Relaxed structures from a DFT study of cyclo[CCCHCHCH] adsorbed on Al/Cu-terminated θ-CuAl2(101)

They can include metastable forms and reference structures, such as a clean host or a free molecule. Learned potentials proposed many of the starting structures, and made any amorphous part.

A slab (Al48C5Cu24H3), relaxed in rev-vdW-DF2 with the first 30 atoms held:
80
Lattice="12.0884 0 0 -3.0221 11.6434 0 0 0 22.5" pbc="T T F"
Al 3.979 2.763 6
Al 10.023 2.763 6
Al 0.957 6.644 6
Al 7.001 6.644 6
Al -2.065 10.525 6
Al 3.979 10.525 6
Cu 0 1.254 6.348
Cu 6.044 1.254 6.348
Cu 3.022 5.135 6.348
Cu 9.066 5.135 6.348
Cu 0 9.016 6.348
Cu 6.044 9.016 6.348
Al 0.957 3.626 6.696
Al 7.001 3.626 6.696
Al 3.979 7.507 6.696
Al 10.023 7.507 6.696
Al 0.957 11.388 6.696
Al 7.001 11.388 6.696
Al 2.065 1.235 7.896
Al 8.11 1.235 7.896
Al -0.957 5.116 7.896
Al 5.088 5.116 7.896
Al 2.065 8.997 7.896
Al 8.11 8.997 7.896
Cu 3.022 3.607 8.244
Cu 9.066 3.607 8.244
Cu 0 7.488 8.244
Cu 6.044 7.488 8.244
Cu 3.022 11.369 8.244
Cu 9.066 11.369 8.244
Al 5.077 2.084 8.588
Al 11.109 2.084 8.583
Al 2.04 5.945 8.589
Al 8.049 5.96 8.605
Al -0.96 9.848 8.616
Al 5.063 9.845 8.607
Al 10.014 7.432 9.749
Al 3.981 7.453 9.713
Al 7.024 11.342 9.733
Al 0.968 3.542 9.756
Al 6.998 3.583 9.757
Al 0.992 11.348 9.784
Cu 3.013 2.019 10.143
Cu 9.036 2.036 10.137
Cu -0.045 5.9 10.129
Cu 9.057 9.799 10.14
Cu 5.987 5.979 10.23
Cu 3.001 9.827 10.158
Al 0.846 8.305 10.432
Al 0.99 0.484 10.502
Al 4.024 4.322 10.484
Al 10.005 4.362 10.506
Al 6.957 8.318 10.532
Al 7.003 0.445 10.575
Al 11.105 1.982 11.628
Al 1.972 5.742 11.595
Al 5.04 1.976 11.677
Al 8.056 5.878 11.651
Al -1.024 9.797 11.742
Cu 2.809 8.027 11.808
Al 5.06 9.813 11.797
Cu 9.123 0.46 12.028
Cu -0.022 4.277 12.027
Cu 6.043 4.3 12.035
Cu 9.087 8.187 12.028
Cu 3.051 0.422 12.06
Al 1.673 2.524 12.347
Al 7.703 2.527 12.329
Al -1.372 6.381 12.341
Al 7.778 10.347 12.309
Al 4.564 6.339 12.423
Al 1.711 10.323 12.44
C 4.16 8.824 13.254
C 2.798 9.111 13.642
C 4.642 7.723 14.125
H 5.7 7.614 14.392
C 2.496 8.272 14.781
C 3.584 7.47 15.079
H 1.546 8.263 15.315
H 3.632 6.735 15.882

A slab (Al48C5Cu24H3), relaxed in rev-vdW-DF2 with the first 30 atoms held:
80
Lattice="12.0884 0 0 -3.0221 11.6434 0 0 0 22.5" pbc="T T F"
Al 3.979 2.763 6
Al 10.023 2.763 6
Al 0.957 6.644 6
Al 7.001 6.644 6
Al -2.065 10.525 6
Al 3.979 10.525 6
Cu 0 1.254 6.348
Cu 6.044 1.254 6.348
Cu 3.022 5.135 6.348
Cu 9.066 5.135 6.348
Cu 0 9.016 6.348
Cu 6.044 9.016 6.348
Al 0.957 3.626 6.696
Al 7.001 3.626 6.696
Al 3.979 7.507 6.696
Al 10.023 7.507 6.696
Al 0.957 11.388 6.696
Al 7.001 11.388 6.696
Al 2.065 1.235 7.896
Al 8.11 1.235 7.896
Al -0.957 5.116 7.896
Al 5.088 5.116 7.896
Al 2.065 8.997 7.896
Al 8.11 8.997 7.896
Cu 3.022 3.607 8.244
Cu 9.066 3.607 8.244
Cu 0 7.488 8.244
Cu 6.044 7.488 8.244
Cu 3.022 11.369 8.244
Cu 9.066 11.369 8.244
Al 5.038 2.063 8.552
Al 11.079 2.076 8.594
Al 2.054 5.965 8.621
Al 8.083 5.957 8.607
Al -0.986 9.845 8.574
Al 5.081 9.831 8.593
Al 7.021 3.546 9.677
Al 0.936 3.553 9.749
Al 10.042 7.454 9.732
Al 0.952 11.308 9.743
Al 4.013 7.465 9.785
Al 7.011 11.329 9.756
Cu 2.95 2.02 10.121
Cu -0.027 5.91 10.143
Cu 3.011 9.791 10.144
Cu 9.042 9.791 10.129
Cu 9.037 2.065 10.196
Cu 6.015 5.924 10.16
Al 7.07 0.425 10.514
Al 0.921 0.482 10.503
Al 3.884 4.394 10.478
Al 0.986 8.241 10.498
Al 9.934 4.424 10.564
Al 7.018 8.198 10.553
Al 4.977 1.811 11.517
Al -0.993 9.743 11.628
Al 11.066 1.993 11.677
Al 1.986 5.911 11.739
Al 5.051 9.71 11.664
Cu 5.894 4.085 11.775
Al 8.066 5.952 11.829
Cu 2.979 0.389 12.024
Cu 9.109 0.371 12.032
Cu 0.007 4.301 12.027
Cu 9.13 8.215 12.022
Cu 3.04 8.185 12.051
Al 1.634 2.493 12.337
Al -1.3 6.451 12.321
Al 1.657 10.278 12.341
Al 7.73 10.261 12.336
Al 7.739 2.387 12.397
Al 4.711 6.417 12.405
C 6.984 5.168 13.287
C 6.906 3.769 13.606
C 5.936 5.864 14.091
H 6.132 6.869 14.494
C 5.902 3.619 14.658
C 5.354 4.843 14.958
H 5.627 2.672 15.123
H 4.591 5.033 15.712
